Crystal	Symmetry	Method	Volume [A^3/atom]
SrGa2HfO6	R32	r²SCAN	11.1